{"compound": "(111) face of bare palladium", "system": "ordered monolayer of the phosphonic acid C18H39O3P (R-PO(OH)2 → RPO3H* + ½ H2, R = octadecyl)", "method": "BEEF-vdW on rev-vdW-DF2 geometries", "remark": "this kind of calculation missed its lab check; r2SCAN+rVV10's magnetism here may be an artefact; at one density or more, without spin, though the layer may be magnetic", "grafting density giving the lowest per-molecule energy (of 3.81, 4.36 and 5.09) [molecules/nm²]": 3.81}
{"compound": "Si2Cl6 adsorbed on the Si-terminated NbSi2(10-12) surface precovered with 13.7 Si atoms/nm²", "system": "surface cell area 1.53 nm²", "method": "rev-vdW-DF2", "remark": "the layer has a lower arrangement that the search missed", "q_ads (Bader) [e]": -0.07, "work function change upon adsorption, ΔΦ [eV]": -0.09, "wavenumber of the stiffest harmonic adsorbate mode [cm⁻¹]": 587}
{"compound": "dissociation of adsorbed SiH3Cl into adsorbed SiH2Cl and H on the Cl-covered, Si-terminated CoSi2(111) surface (9.9 Cl nm⁻²)", "system": "surface cell area 1.12 nm²", "method": "r2SCAN+rVV10//rev-vdW-DF2", "remark": "the same calculation in rev-vdW-DF2 missed its lab check on clean surfaces' barriers; the surface itself rearranges; the layer has a lower arrangement that the search missed; the layer rearranges into a higher form than its reference, and a lower one may exist; may include a further rebuilding of the surface; DFT didn't follow the whole path", "E_TS − E_IS, with the adsorbed reactant as initial state [eV]": 2.06}
{"compound": "crystalline Si3Ge (P-4m2) with 7.5×10²⁰ cm⁻³ of Zn impurities at 6.25% Ge-site occupancy", "system": "ordered alloy supercell, periodic charge-neutral doping, pristine r2SCAN lattice constants, SOC not included", "method": "TASK on r2SCAN geometries", "remark": "not checked against measurements", "doping-induced shift of the lowest sublevel of the split valence band edge [eV]": -0.798, "weight of the lowest split VBM level in the spectral function [%]": 13, "dopant-induced energy shift of the second-lowest-lying state split from the valence-band edge [eV]": 0.280, "second-lowest-sublevel spectral weight of the split valence band edge E_v [%]": 86}